First-principles data

ZrSi2 in Cmcm, Ir migration by the vacancy mechanism, on Si's site, paired with a vacancy of Si, axes c < a < b; optB86b-vdW on r²SCAN geometries (remark: the same calculation in r2SCAN missed its lab check); activation energy of diffusion at a fixed vacancy concentration: 1.73 eV
elementary step Si2H6(ads) → SiH3SiH2(ads) + H(ads) on CH2CHCH2-precovered (2.9 nm⁻²) δ-Ni2Si(100) with Ni termination, indexed in the b < a < c setting, periodic surface cell of 1.05 square nanometres; rev-vdW-DF2 (remark: this method missed its lab check on clean surfaces' barriers; the layer rearranges into a higher form than its reference, and a lower one may exist; an adsorbate has partly split); activation barrier for the back reaction starting from separately adsorbed products: 0.30 eV
beta-Ga2O3, defect pair of Ge on the Ga site and Be on the Ga site (GeGa–BeGa), charge +1, spin 1/2, on the Ga site with 4 O at a mean 1.84 Å and the Ga site with 4 O at a mean 1.84 Å, about C1 symmetry, nucleus: Ga with 6 O at 1.94 to 2.09 Å, 4.17 Å from the atom with the most spin; r²SCAN on HSE06 geometries; nuclear quadrupole coupling constant (NQCC) of gallium-69: 8.95 MHz; ∫(ρ↑ − ρ↓) dV over the atom's Voronoi cell: 0.000 electrons
gaseous Zn(NHMe), name: (methylamido)zinc; G0W0@ωB97X-D3(BJ)//ωB97X-D3(BJ) (remark: not checked against measurements); EB of occupied level 1 (numbered from the HOMO, degenerate levels grouped): 7.8 eV; EB of occupied level 2 (numbered from the HOMO, degenerate levels grouped): 8.3 eV; EB of occupied level 3 (numbered from the HOMO, degenerate levels grouped): 8.7 eV; EB of occupied level 4 (numbered from the HOMO, degenerate levels grouped): 11.4 eV; EB of occupied level 5 (numbered from the HOMO, degenerate levels grouped): 11.9 eV; EB of occupied level 6 (numbered from the HOMO, degenerate levels grouped): 13.8 eV
C-type Sc2O3, N on the O site (NO), spin-polarized, total moment 1 μB at charge state 0 and 0 μB at charge state -1; DFT (r2SCAN) (remark: from an extrapolated curve; such barriers missed their lab check, and real ones can be far lower); classical hole trapping barrier from configuration-coordinate potential energy curves, defect charge -1 before capture: 0.07 eV
clean Mo(110) surface, surface Mo atom (bonded to 10 Mo, and to N of the adsorbate; 0.1 Å above the adsorbate-free surface's top heavy atom; one of 5 alike) beside the adsorbed product of the step Ti(NMe2)3* → Ti(NMe2)2* + NMe2* (earlier: Ti(NMe2)4 dissociates at its bond to NMe2), coverage = 0.89/nm2; PBEsol ΔSCF on r²SCAN+rVV10 geometries (remark: its lab check passed, but had no case like this; the product may have lower forms); BE(Mo 3d5/2) relative to the Fermi edge with single-line experimental calibration: 227.77 eV; Mo 3d5/2 BE shift from the substrate signal: -0.13 eV
the aqueous cleavage of the Si-O bond of Si(OSiH3)(OH)2-OSiH3 (a cluster model of SiO2) by water, 6 further explicit waters, in pure water, associative path; ωB97M-V/SMD//B3LYP-D4 (remark: this method missed its lab check); ΔGRC relative to isolated reactants (T = 25 °C): 11.5 kJ mol⁻¹; relative free energy ΔG of the adduct IM1 at 25 °C (separated reactants taken as zero): 75.9 kJ mol⁻¹; ΔG of TS2 vs. separated reactants (H transfer, 25 °C): 76.8 kJ mol⁻¹; free energy of intermediate 2 (an adduct) with respect to the isolated reactants at 25 °C: 70.9 kJ mol⁻¹; Gibbs energy ΔG of the post-reactive complex relative to the reactants at infinite separation (25 °C): 25.9 kJ mol⁻¹
reactant complex of the gas-phase ligand exchange MoCp2Cl2 + Al(CH3)3 → Mo(CH3)Cp2Cl + Al(CH3)2Cl, singlet spin state; r²SCAN-D4//ωB97X-D3(BJ) (remark: not checked against measurements; spin-contaminated); ΔH_298 with respect to the isolated reactants: -84.7 kJ mol⁻¹
the third transition state in the aqueous cleavage of the Si-N bond of Si(NHSiH3)2(NH2)-NHSiH3 (a cluster model of silicon nitride) by F⁻ with NH4⁺, 3 further explicit waters, etchant at 1 mol/L, its parts already together, associative path; at this point: H transfer; B3LYP-D4/C-PCM; silicon–nitrogen separation along the bond to the leaving group: 1.918 angstrom; magnitude of the imaginary wavenumber: 1118 cm-1
acid attack by aqueous H3O⁺ on GeH3-OH that hydrolyzes its Ge-O bond, associative pathway, 3 additional explicit waters, etchant concentration 1 mol/L; ωB97M-V/SMD//B3LYP-D4 (remark: this method missed its lab check); in vacuo electronic energy contribution to the free energy of activation at 25 °C: -38.0 kJ mol⁻¹; solvation contribution to the Gibbs free energy of activation (implicit solvent, 25 °C): 22.8 kJ mol⁻¹; ΔZPE‡ at 25 °C: 2.9 kJ mol⁻¹; thermal enthalpy term ΔH‡_therm of the Gibbs energy of activation at 25 °C: -1.7 kJ mol⁻¹; entropy term (-TΔS) of the free energy barrier at 25 °C: 48.2 kJ mol⁻¹
Ga-Zn-O in the amorphous phase (Ga:Zn at. ratio 5:1), Ga atom (bonded to 4 O; 3.95 Å from the defect) at an O vacancy (charge 0; the missing O was bonded to 3 Ga; nearest metals Ga at 1.4 Å, Ga at 1.6 Å, Ga at 2.0 Å, Ga at 2.8 Å and Zn at 3.1 Å); LAK on r²SCAN geometries (remark: such values missed their lab check; a learned potential made the glass); ⁷¹Ga QCC (C_Q): 12.9 MHz
zinc-blende SiGe in F-43m, P on Ge's site next to Sb on Si's site, an ordered alloy, charge 0, C3v symmetry; RPBE at r²SCAN's lattice; mean P–Si distance over 3 neighbors of the defect P atom in a 64-site cell with one k-point: 2.259 angstrom